RPBE predicts that MgTe (Fm-3m) (started as P3221) (remark: doubtful: it includes the strain energy of another functional's geometry) has a relative energy vs. the sphalerite-type polymorph of 77.21 meV per atom. DFT (PBE) predicts that rock-salt GaP (Fm-3m) (remark: doubtful: it includes the strain energy of another functional's geometry) has a relative energy vs. the sphalerite-type polymorph of 369.6 meV per atom. PET-OMAD-S (machine-learned potential) gives AlSb (Immm) a relative energy vs. the sphalerite-type polymorph of 168.1 meV per atom. DFT (PBE) predicts that cinnabar-type HgSe (remark: doubtful: it includes the strain energy of another functional's geometry) has a relative energy vs. the sphalerite-type polymorph of 38.71 meV per atom. revPBE predicts that 4H-SiC (started as P63mc (form 1)) (remark: doubtful: it includes the strain energy of another functional's geometry) has a relative energy vs. the sphalerite-type polymorph of -0.30 meV per atom. DFT (LDA) gives CdO (Fm-3m, no. 225) (remark: doubtful: it includes the strain energy of another functional's geometry) a relative energy vs. the sphalerite-type polymorph of -87.42 meV per atom. DFT (r2SCAN) gives rock-salt CdTe (remark: doubtful: it includes the strain energy of another functional's geometry) a relative energy vs. the sphalerite-type polymorph of 169.9 meV per atom. SevenNet-0+D3(BJ) (machine-learned potential) gives wurtzite CdS a relative energy vs. the sphalerite-type polymorph of -0.76 meV per atom. revPBE+D3(BJ) predicts that AlN (Fm-3m, no. 225) has a relative energy vs. the sphalerite-type polymorph of 9.85 meV per atom. PET-MAD-S 1.6 (machine-learned potential) predicts that NaCl-type InP has a relative energy vs. the sphalerite-type polymorph of 273.5 meV per atom. GFN1-xTB (tight binding) predicts that BeTe (Fm-3m) has a relative energy vs. the sphalerite-type polymorph of 719.2 meV per atom. r2SCAN+D3(BJ) gives rock-salt ZnO (Fm-3m, no. 225) a relative energy vs. the sphalerite-type polymorph of 84.89 meV per atom.